First-principles data

compound & symmetry & case & method & remark & result \\
\hline
Ga8Te3SeS4 & P1 & neutral Se interstitial, 32-atom cell, from the pure elements & r2SCAN+D3(BJ) & doubtful: it includes the strain energy of another functional's geometry & E_form 1.43 eV \\
L12 Pt3Co & - & Li-on-Pt substitution, 1 of 24 replaced & r²SCAN & - & mean density of states in a window of roughly ±0.4 eV centred on EF 0.757 states/eV per atom; degree of spin polarisation around EF -21.62 %; total spin magnetic moment of the cell 23 Bohr magnetons; maximum local spin moment 2.275 Bohr magnetons \\
RhCaSiN & P4/nmm & neutral vacant Si site, supercell of 32 atoms & optPBE-vdW & - & mean density of states in a window of roughly ±0.4 eV centred on EF 0.233 states/eV per atom \\
fergusonite LaNbO4 & C2/c & Ru substituting for Nb, 1 in 4 & PBEsol+SOC & - & total spin magnetic moment of the cell 1.03 Bohr magnetons; maximum local spin moment 0.627 Bohr magnetons; max. abs. orbital moment on a single atom 0.029 Bohr magnetons \\
AgF2H & R-3m & neutral vacant F site, 32-atom supercell, referenced to the pure elements & GGA-PBEsol & - & E_form 3.83 eV \\
IrMo3 & Pm-3n & Bi-on-Mo substitution, 1 of 24 replaced & PET-OMat-S (machine-learned potential) & - & ΔE_sub 2.36 eV \\
Cd2SnO4 (cadmium stannate) & Pbam & Ge-on-Cd substitution, 1 of 8 replaced & r²SCAN & - & unit-cell parameter a 5.693 Å; b 9.810 Å; unit cell dimension c 3.205 Å; mean distance between the dopant and its 6 nearest neighbours 2.415 Å; relative variation of the volume per atom 0.769 % \\
Co8Ni & I4/mmm & neutral C interstitial, 27-atom cell, Ni-rich & SCAN+rVV10 & doubtful: it includes the strain energy of another functional's geometry & E_form 1.99 eV \\